Computed values

Compound, Space group, Method, Result
Ca2Cl2O2Zn, I4/mmm, r2SCAN, average electron effective mass 0.79 m₀
Br5CoCs3, I4/mcm, r2SCAN, orientationally averaged effective hole mass (harmonic average) 5.717 m₀; largest atomic spin magnetic moment 2.539 μ_B